{"formula": "Ge(110), with one H on each top Ge atom", "case": "etch step Br2(g) → Br (held as an anion, near the surface but with no covalent bond to it) + Br (on the site's own Ge and its neighbour Ge), with the surface's Ge-Ge parted (the first reaction of Br2 near the Ge-Ge back bond of (*Ge)(*GeH)2GeBr), 1.36 nm² cell", "xc": "RPBE//r2SCAN+rVV10", "remark": "not checked against measurements", "adsorption energy before reaction (negative if bound) [eV]": -0.03, "reaction energy (from the separated reactants to the product) [eV]": 1.02}
{"formula": "w-aluminium nitride", "case": "Ga(Al)–N(i), charge +2, spin 1/2, about C1 symmetry, nucleus: N with 1 N at 1.18 Å and 2 Al at 1.95 to 2.00 Å, part of the defect, 1.18 Å from the atom with the most spin", "xc": "HSE", "isotropic ¹⁴N hyperfine coupling a [MHz]": 0.58, "axial ¹⁴N hyperfine coupling b (A∥ = a + 2b) [MHz]": 16.5, "quadrupole coupling eQVzz/h of ¹⁴N [MHz]": 4.56, "field-gradient asymmetry η": 0.29, "net spin on the atom (in its Voronoi cell) [electrons]": 0.255, "net s spin on the atom (in its PAW sphere) [electrons]": 0.003}
{"formula": "amorphous indium gallium zinc oxide with an atomic ratio of In:Ga:Zn = 4:1:1", "case": "O atom (bonded to 2 In, 1 Ga and 1 Zn at 1.85 to 2.39 Å), defect-free, melt-quenched sample 5", "xc": "LAK on r2SCAN geometries", "remark": "such values missed their lab check; a learned potential made the glass", "quadrupole coupling C_Q of ¹⁷O [MHz]": 3.70}
{"formula": "amorphous Ga-Zn oxide (Ga:Zn = 2:1)", "case": "O atom (bonded to 2 Ga and 1 Zn; 3.78 Å from the defect) at an O vacancy with one H 2.6 Å away (charge -1; as H on metal; the missing O was bonded to 3 Ga; the metals nearest to the vacant site are Ga at 1.4 Å, Ga at 1.6 Å, Ga at 2.2 Å, Ga at 3.4 Å and Zn at 3.4 Å)", "xc": "LAK on r2SCAN geometries", "remark": "such values missed their lab check; a learned potential made the glass; metals trap two of the electrons", "quadrupole coupling C_Q of ¹⁷O [MHz]": 4.76}
{"formula": "Si dangling bond (backed by two Si and one O) with added F near the interface of Al-doped HfO2/SiO2 on Si(001)", "case": "0.5 Å deep in Si, interface 4, bottom Si(001)/SiO2 interface", "xc": "HISS", "remark": "one site in one model; shallow levels aren't counted; a lower structure may be missing", "stable charge across the gap of Si [e]": 0.00}
{"formula": "N2O(ad) → NO(ad) + N(ad) on Mo(110) with toluene precoverage 1.1 nm⁻²", "case": "cell cross-section 1.75 nm^2", "xc": "rev-vdW-DF2", "N-N distance in the transition state (breaking bond) [Å]": 1.56, "magnitude of the transition state's imaginary frequency (rigid slab) [cm-1]": 141, "net Bader charge on the adsorbate in the transition state [e]": -1.51, "zero-point correction to the forward barrier [eV]": -0.02}
{"formula": "substitutional F at the O site in amorphous Ga2O3", "xc": "HSE06 (relaxed in HSE06)", "remark": "a learned potential made the glass; not checked against measurements", "standard deviation over sites of the transition level (+1/-1) [eV]": 0.18}
{"formula": "Si(001)-2×1 surface terminated by a top layer of Ge, otherwise free of adsorbates", "case": "reaction Ga(C2H5)2* → GaC2H5* + H* + C2H4(g) (β-hydride elimination; the group's β H atom goes to a surface Ge atom that is three or more bonds from its site) at the two atoms of one dimer (Ge-Ga(C2H5)2 and Ge-H), slab area 2.36 nm² per cell", "xc": "HSE06-D3(BJ)//r2SCAN+rVV10", "remark": "its k-points omit Γ, so the gap may be too wide; the surface rearranged as it relaxed", "calculated gap of the thin slab with its surface states (before the step) [eV]": 1.27, "highest occupied level of the slab (before the step, relative to vacuum) [eV]": -5.23, "lowest unoccupied level of the slab (before the step, relative to vacuum) [eV]": -3.96, "calculated gap of the thin slab with its surface states (at the transition state) [eV]": 1.27, "calculated gap of the thin slab with its surface states (after the step, with any gaseous product gone) [eV]": 1.29, "highest occupied level of the slab (after the step, with any gaseous product gone, relative to vacuum) [eV]": -5.25}
{"formula": "the aqueous oxidation of the Si-Si bond of SiHF2-SiH3 (a cluster model of silicon) by H2SO5", "case": "3 further explicit waters, etchant at 1 mol/L, its parts already together, multistep oxidation", "xc": "B3LYP-D4/C-PCM", "remark": "this method missed its lab check", "Gibbs energy rise at 25 °C (between the two points that set ωB97M-V's barrier) [kJ/mol]": 55.9}
{"formula": "missing O atom with S added, near the boundary of amorphous SiO2 on amorphous InGaZnO4", "case": "within non-crystalline SiO2, 1.6 Å from interface no. 1", "xc": "HSE", "remark": "one site in one model", "net spin moment (charge state +1) [μB]": 1, "length of the S atom's shortest bond, to Si (charge state +1) [Å]": 2.209, "intrinsic atomic orbital (IAO) charge of the S atom (charge state +1) [e]": -0.02, "largest Hirshfeld spin of one atom, on S (charge state +1) [μB]": 0.73}
{"formula": "reaction Al(N(CH3)2)3Cl* → Al(N(CH3)2)2Cl* + N(CH3)2* on Al/Cu-terminated θ-CuAl2(101)", "xc": "optB88-vdW//rev-vdW-DF2", "remark": "this method puts whole depositions too far uphill; the surface itself rearranges", "reaction energy (each species adsorbed separately) [eV]": -0.50}
{"formula": "tetragonal PbTiO3", "sg": "P4mm", "case": "Au on Ti's site", "xc": "r2SCAN with HSE06 band edges", "remark": "a further charge may be stable", "highest stable charge [e]": 1, "lowest stable charge [e]": -3}
{"formula": "polar orthorhombic Hf0.5Zr0.5O2 (space group 29) with cation-site Ba at 6.25% and compensating O vacancies on 3.12% of the O sublattice", "case": "film orientation (001), biaxial strain 0%, alloy model: one Hf15Zr15Ba2O62 SQS, domain state: single, tensor axes: 1 = long axis, 3 = P direction from the fluorite reference", "xc": "r2SCAN+rVV10", "remark": "not checked against measurements", "piezoelectric constant e33 [C/m²]": -1.57, "piezoelectric constant e31 [C/m²]": -1.53, "piezoelectric constant e32 [C/m²]": -2.00, "piezoelectric constant e15 [C/m²]": -0.30, "piezoelectric constant e24 [C/m²]": 0.50}
{"formula": "clean amorphous Al2O3 surface", "case": "etch step COF2(g) → COF (on 1 Al and 1 O) + F (on 1 Al), with the surface's O-Al parted (COF2 breaking its C-F bond), supercell cross-section 1.11 nm²", "xc": "r2SCAN+rVV10", "remark": "one patch of a glass that a learned potential made; the saddle covers only a later part of the step", "zero-point correction to the transition-state energy (relative to the separated reactants) [eV]": 0.04}
{"formula": "reaction (EtCp)* → cyclo[C(CHCH3)CHCHCHCH]* + H* on Al-terminated NiAl(100)", "xc": "r2SCAN+rVV10//rev-vdW-DF2", "remark": "the same calculation in rev-vdW-DF2 missed its lab check", "activation barrier from the adsorbed reactant [eV]": 0.94}
{"formula": "phosphosilicate glass with one P to eight Si (modelled as Si32P4O74)", "case": "reaction P-O + HBr → P-Br + H-O of one molecule with one P-O bond, at one 1.54 Å bond picked as typical, with the attacked P bonded to 4 O, and the leaving O to 1 P and 1 Si at an angle of 157° to the bond", "xc": "PBE0-D3(BJ) on r2SCAN+rVV10 geometries", "remark": "the same calculation in r2SCAN+rVV10 missed its lab check on reaction energies; the glass is a bond-switching model", "reaction energy (from the free gas and the empty glass, negative if favourable) [eV]": 1.10}
{"formula": "bare Ir(111)", "case": "band of the symmetric Pt-C stretch of CH3 bonded to Pt (one mode per cell) at the reacting site after the step Pt(MeCp)Me3 → Pt(MeCp)Me2* + Me*, 1.0 nm² cell", "xc": "r2SCAN+rVV10", "remark": "such values missed their lab check in r2SCAN+rVV10; other bonds also changed, which the equation doesn't show; the product may have lower forms", "harmonic wavenumber [cm-1]": 525, "harmonic wavenumber with D in place of H [cm-1]": 484}
{"formula": "amorphous SiO2 surface model (OH coverage = 4.1 nm⁻²)", "case": "band of the rock of CH3 bonded to O (2 modes per cell) at the reacting site after the step O-H* + SiMe3(OMe) → O-SiMe2(OMe)* + CH4, supercell cross-section 1.5 nm²", "xc": "r2SCAN+rVV10", "remark": "such values missed their lab check in r2SCAN+rVV10; one small patch, and a learned potential made the glass; the product may have lower forms", "harmonic wavenumber (intensity-weighted mean) [cm-1]": 1195, "harmonic wavenumber with D in place of H [cm-1]": 925}
{"formula": "hexagonal lanthanum sesquioxide", "case": "Hf(La)–Y(La), charge +1, on the O site with 4 La at 2.37 to 2.45 Å, atom: O with 1 Hf at 2.16 Å, 1 Y at 2.54 Å and 3 La at 2.62 to 3.00 Å, 2.2 Å from the defect", "xc": "HSE06 ΔSCF on r2SCAN geometries", "remark": "such values missed their lab check", "core-level O 1s binding-energy shift (relative to the same site in the perfect crystal) [eV]": 0.53, "core-level O 1s binding-energy shift (relative to the mean over O's sites in the perfect crystal) [eV]": 0.27}
{"formula": "a-In-Ga-O (cation ratio In:Ga = 1:2)", "case": "O atom (bonded to 3 In and 1 Ga; to 2 In and 1 Ga without the defect; 2.83 Å from the defect) at interstitial H (charge -1; as H on metal; nearest metals In at 1.8 Å, In at 1.9 Å, Ga at 2.6 Å, Ga at 3.0 Å and Ga at 3.1 Å)", "xc": "r²SCAN", "remark": "such values missed their lab check; a learned potential made the glass; usually not the lowest form at this charge; includes a lasting rearrangement of the glass", "quadrupole coupling C_Q of ¹⁷O [MHz]": 3.05, "field-gradient asymmetry η": 0.42}
{"formula": "saddle point for the gas-phase GeH3Cl + AlH3 → GeH4 + AlH2Cl ligand-exchange reaction", "case": "singlet pathway", "xc": "ωB97X-D3(BJ)", "magnitude of the imaginary frequency [cm-1]": 287, "Ge-Al distance (additional bond between the two reactants) [Å]": 3.03, "Ge-Al Mayer bond order (additional bond between the two reactants)": 0.18, "total Hirshfeld charge on the first reactant's atoms [e]": 0.10}
{"formula": "N2H4 adsorbed on the Rh(211) surface with 1.7 preadsorbed Cp ligands per nm²", "case": "cell cross-section 1.78 nm^2", "xc": "r2SCAN+rVV10//rev-vdW-DF2", "remark": "the same calculation in rev-vdW-DF2 missed its lab check on clean surfaces; the search may have missed a lower arrangement of the layer; the slab's lower magnetic state isn't used", "adsorption energy (negative if bound) [eV]": -1.65}
{"formula": "hydrogenated amorphous silicon carbonitride (a-SiCN:H, 21 at.% H, Si46N32C26H28 cell)", "case": "reaction Si-H + HBr → Si-Br + H2 of one molecule with one Si-H bond, at one 1.5 Å bond picked as typical, with the attacked Si bonded to H at 1.50, C at 1.82, C at 1.84 and C at 1.88 Å, and the leaving H to 1 Si, before the molecule comes", "xc": "r2SCAN+rVV10", "remark": "the glass is a bond-switching model", "Bader charge of the attacked Si [e]": 2.76, "Bader charge of the leaving H [e]": -0.68}
{"formula": "Au (gold)", "sg": "Fm-3m", "case": "unsupported 0.71-nm-thick nanosheet with (111) faces, made, slab of 3 atomic layers, ordered Cl adlayer (6.8 atoms/nm²) on the top surface", "xc": "PBEsol + non-self-consistent spin-orbit coupling on rescaled r2SCAN geometries", "density of states at the Fermi level (per atom of the conductor) [states/(eV atom)]": 0.434}